Calculations on the scandium bismuth telluride Sc2BiTe (space group #12) with DFT (PBEsol) yield an elastic Debye temperature of 251.6 K.
Calculations on the point defect Y(Ni)⁰ (site 3 of 4) in Y3PtNi8 intermetallic (space group #8) (36-atom cell, from the pure elements) with hybrid DFT (HSE06) (remark: doubtful: it includes the strain energy of another functional's geometry) yield a formation energy of 0.91 eV.
With DFT (r2SCAN), we obtain for Ta3TiP4 (space group C2) a formation energy of -1.03 eV per atom.
Calculations on the point defect N(B) in platinum boride Pt3B2 (space group #167) (1 in 16) with r2SCAN+rVV10+SOC yield a density of states within about 0.4 eV of the Fermi level of 0.209 states/eV per atom.